Calculated properties

Within DFT-r2SCAN, B2 ruthenium aluminide in Pm-3m (-0.75% biaxial strain in the (111) plane) is found to have a ρ0λ within the basal plane of 5.478 10⁻¹⁶ Ω m², a ρλ product along [001] of 5.599 10⁻¹⁶ Ω m², an energy difference ΔE with respect to the unstrained lattice of 2.113 meV/atom and a mean in-plane stress (negative in compression) of -3.439 GPa.
TiMoN in I41md was studied in DFT-r2SCAN, where its ρ0λ within the basal plane equals 12.00 10⁻¹⁶ Ω m², its ρλ product along [001] equals 17.63 10⁻¹⁶ Ω m², its Poisson's ratio (Hill) equals 0.305, its isotropic aggregate VP equals 7.047 km s⁻¹, its polycrystalline transverse sound velocity equals 3.731 km s⁻¹ and its Debye temperature from elastic constants equals 542.8 K.
body-centered cubic vanadium (+1% biaxial strain in the (001) plane, other dimensions held) was studied in DFT-PBE, where its ρ0λ within the basal plane equals 3.586 10⁻¹⁶ Ω m², its ρλ product along [001] equals 3.535 10⁻¹⁶ Ω m², its energy difference ΔE with respect to the unstrained lattice equals 3.137 meV/atom and its mean in-plane stress (negative in compression) equals 3.819 GPa.
NiCuAl in P3m1 was studied in DFT-PBE, where its ρ0λ within the basal plane equals 9.307 10⁻¹⁶ Ω m² and its ρλ product along [001] equals 8.461 10⁻¹⁶ Ω m².
fcc Ca in Fm-3m (-1% biaxial strain in the (111) plane) was studied in DFT-r2SCAN, where its ρ0λ within the basal plane equals 12.75 10⁻¹⁶ Ω m², its ρλ product along [001] equals 13.54 10⁻¹⁶ Ω m², its energy difference ΔE with respect to the unstrained lattice equals 1.224 meV/atom and its mean in-plane stress (negative in compression) equals -0.456 GPa.
Within DFT-PBEsol, Cu (copper) (-0.8% biaxial strain in the (001) plane) is found to have a ρ0λ within the basal plane of 6.493 10⁻¹⁶ Ω m², a ρλ product along [001] of 6.439 10⁻¹⁶ Ω m², an energy difference ΔE with respect to the unstrained lattice of 0.620 meV/atom and a mean in-plane stress (negative in compression) of -1.219 GPa.
fluorite-type PtSn2 in Fm-3m (+1.5% uniaxial strain along [111]) was studied in DFT-r2SCAN, where its ρ0λ within the basal plane equals 14.80 10⁻¹⁶ Ω m², its ρλ product along [001] equals 14.08 10⁻¹⁶ Ω m², its energy difference ΔE with respect to the unstrained lattice equals 1.031 meV/atom and its σ (uniaxial, tension positive) equals 0.972 GPa.
γ-MoC in P-6m2 was studied in LDA (VWN), where its ρ0λ within the basal plane equals 15.05 10⁻¹⁶ Ω m² and its ρλ product along [001] equals 18.36 10⁻¹⁶ Ω m².
TaHfC2 in P4/mmm (on the lattice of TaNbC2) was studied in DFT-PBEsol, where its ρ0λ within the basal plane equals 9.638 10⁻¹⁶ Ω m² and its ρλ product along [001] equals 8.812 10⁻¹⁶ Ω m².
AlB2-type tantalum diboride in P6/mmm (at 2 GPa) was studied in DFT-r2SCAN, where its ρ0λ within the basal plane equals 5.799 10⁻¹⁶ Ω m² and its ρλ product along [001] equals 5.516 10⁻¹⁶ Ω m².
Within DFT-PBEsol, Pt3Ir in P-6m2 (on the lattice of Ru3Ir) is found to have a ρ0λ within the basal plane of 4.489 10⁻¹⁶ Ω m² and a ρλ product along [001] of 5.205 10⁻¹⁶ Ω m².
Pt2Cu in P-3m1 was studied in DFT-PBEsol, where its ρ0λ within the basal plane equals 4.942 10⁻¹⁶ Ω m² and its ρλ product along [001] equals 7.105 10⁻¹⁶ Ω m².
Within DFT-r2SCAN, MoTaW2 in P4mm (on the lattice of TiTaW2) is found to have a ρ0λ within the basal plane of 8.900 10⁻¹⁶ Ω m² and a ρλ product along [001] of 9.140 10⁻¹⁶ Ω m².
TaWMoN3 in P3m1 was studied in DFT-r2SCAN, where its ρ0λ within the basal plane equals 7.900 10⁻¹⁶ Ω m², its ρλ product along [001] equals 12.01 10⁻¹⁶ Ω m², its Poisson's ratio (Hill) equals 0.289, its isotropic aggregate VP equals 6.752 km s⁻¹, its polycrystalline transverse sound velocity equals 3.679 km s⁻¹ and its Debye temperature from elastic constants equals 560.4 K.
Within DFT (LDA), Mo in Im-3m (-1.6% biaxial strain in the (001) plane) is found to have a ρ0λ within the basal plane of 5.648 10⁻¹⁶ Ω m² and a ρλ product along [001] of 5.574 10⁻¹⁶ Ω m².
Within DFT-PBEsol, Nb2C in P-3m1 is found to have a ρ0λ within the basal plane of 19.44 10⁻¹⁶ Ω m² and a ρλ product along [001] of 19.56 10⁻¹⁶ Ω m².
AlB2-type scandium diboride was studied in DFT-r2SCAN, where its ρ0λ within the basal plane equals 9.932 10⁻¹⁶ Ω m² and its ρλ product along [001] equals 12.08 10⁻¹⁶ Ω m².
Within DFT (LDA), Y2B in R-3m (on the lattice of Y2C) is found to have a ρ0λ within the basal plane of 9.279 10⁻¹⁶ Ω m² and a ρλ product along [001] of 14.87 10⁻¹⁶ Ω m².
Al (aluminum) (-2% uniaxial strain along [001]) was studied in DFT-PBEsol, where its ρ0λ within the basal plane equals 5.008 10⁻¹⁶ Ω m², its ρλ product along [001] equals 5.205 10⁻¹⁶ Ω m² and its σ (uniaxial, tension positive) equals -2.228 GPa.
Within LDA (VWN), epsilon-titanium hydride (at 7.5 GPa) is found to have a ρ0λ within the basal plane of 15.73 10⁻¹⁶ Ω m² and a ρλ product along [001] of 13.48 10⁻¹⁶ Ω m².
alpha-molybdenum diboride was studied in DFT-r2SCAN, where its ρ0λ within the basal plane equals 5.553 10⁻¹⁶ Ω m² and its ρλ product along [001] equals 4.616 10⁻¹⁶ Ω m².
ZrNbN2 in P-6m2 was studied in DFT-r2SCAN, where its ρ0λ within the basal plane equals 19.22 10⁻¹⁶ Ω m² and its ρλ product along [001] equals 8.425 10⁻¹⁶ Ω m².
Within DFT-r2SCAN, Ti2CuAl in P3m1 is found to have a ρ0λ within the basal plane of 13.84 10⁻¹⁶ Ω m² and a ρλ product along [001] of 50.34 10⁻¹⁶ Ω m².
hexagonal vanadium diboride was studied in DFT-PBEsol, where its ρ0λ within the basal plane equals 7.592 10⁻¹⁶ Ω m² and its ρλ product along [001] equals 6.315 10⁻¹⁶ Ω m².